Crystal  System  Method  Remark  Result
H-terminated Ge(100)-(2×1) (one H per dimer atom)  etch step (*Ge)2(*GeH)Ge• + Br2(g) → (*Ge)2(*GeH)GeBr + Br(g) (the dangling bond taking Br from Br2), lateral cell size: 1.28 nm²  r2SCAN+rVV10  other bonds change too; without the halogen atom's spin-orbit coupling  ZPE(separated products) − ZPE(separated reactants) 0.00 eV
2×1 reconstruction of the clean Si(001) surface  reaction Al (adatom) + Si (top layer) → Al (top layer) + Si (adatom) (an adatom's exchange into the top layer), 2.36 nm² simulation cell  r2SCAN+rVV10  its electronic state is in doubt  zero-point energy correction to the reaction energy -0.01 eV
non-crystalline Hf2Si2O5N2  reaction Si-O + HCl → Si-Cl + H-O of one molecule with one Si-O bond, selected typical bond: 1.7 Å, target Si coordination: 3 O and 1 N, leaving O coordination: 2 Si and 1 Hf, angles to the bond at that O: 121°, 127°  r2SCAN+rVV10  a learned potential made the glass; other bonds change too; the molecule splits at another bond first  reaction-energy zero-point correction ΔZPE (free gas and pristine glass as reference) 0.15 eV
amorphous InGaZnO4  reaction Zn-O + HBr → Zn-Br + H-O of one molecule with one Zn-O bond, at one 2.05 Å bond picked for a low transition state, with the attacked Zn bonded to 4 O, and the leaving O to 2 Ga and 2 Zn at angles of 99°, 113° and 126° to the bond  r2SCAN+rVV10  a learned potential made the glass; other bonds change too; the molecule falls apart with no barrier  reaction-energy zero-point correction ΔZPE (free gas and pristine glass as reference) 0.17 eV
amorphous LaAlO3  reaction La-O + HBr → La-Br + H-O of one molecule with one La-O bond, at one 2.36 Å bond picked as typical, with the attacked La bonded to 8 O, and the leaving O to 4 La at angles of 106°, 106° and 112° to the bond  r2SCAN+rVV10  a learned potential made the glass; other bonds change too; the molecule falls apart with no barrier; the attacked bond doesn't fully break; includes a lasting rearrangement of the glass  reaction-energy zero-point correction ΔZPE (free gas and pristine glass as reference) 0.16 eV
bare α-Al2O3(1-102)  etch step PF3(g) → F (on 1 Al) + PF2 (on 2 Al and 1 O) (PF3 breaking its P-F bond), 1.22 nm² cell  r2SCAN+rVV10  -  ZPE(product) − ZPE(separated reactants) 0.01 eV
clean titanium (0001) surface  reaction SiMe3(NMe2) → SiMe3* + NMe2* (dissociative adsorption), 1.19 nm² simulation cell  r2SCAN+rVV10  r2SCAN+rVV10's magnetism here may be an artefact  ZPE contribution to the overall reaction energy, from the separated reactants to the product -0.08 eV
Cl-terminated Si(001)-(2×1)  reaction BH3(g) + Cl* → BH2* + HCl(g) (exchange with a surface group; the two bonds swap partners) at a surface Ge atom next to Ge, 2.36 nm² simulation cell  r2SCAN+rVV10  -  change in zero-point energy from the separated reactants to the separated products -0.02 eV
AlN(10-10) (clean surface)  etch step *AlBr + HBr(g) → *AlBr-Br + H (on 1 N), where Br is shared with Al (HBr splitting its H-Br bond; once the site has reacted with 1 HBr), lateral cell size: 0.93 nm²  r2SCAN+rVV10  other bonds change too; the product isn't quite the equation's  ZPE(product) − ZPE(separated reactants) 0.15 eV
non-crystalline In2O3  reaction In-O + HCl → In-Cl + H-O of one molecule with one In-O bond, a single bond of length 2.21 Å selected for low TS energy, target In bound to 5 O, departing O bound to 4 In at 91°, 97° and 155° from the bond  r2SCAN+rVV10  a learned potential made the glass; other bonds change too; the molecule falls apart with no barrier; includes a lasting rearrangement of the glass  reaction-energy zero-point correction ΔZPE (free gas and pristine glass as reference) 0.18 eV
otherwise H-passivated Si(001)-2×1 surface with non-rebonded SB steps  reaction SbH3(g) → SbH2* + H* (dissociative adsorption) at two neighbouring atoms of a step's edge (bare Si and bare Si), 4.73 nm² simulation cell  r2SCAN+rVV10  -  ZPE contribution to the overall reaction energy, from the separated reactants to the product 0.09 eV
amorphous Al2SiO5  reaction Si-O + H2 → Si-H + H-O of one molecule with one Si-O bond, at one 1.57 Å bond picked for a low transition state, with the attacked Si bonded to 4 O, and the leaving O to 1 Si and 1 Al at an angle of 147° to the bond  r2SCAN+rVV10  a learned potential made the glass; the attacked bond doesn't fully break  reaction-energy zero-point correction ΔZPE (free gas and pristine glass as reference) 0.25 eV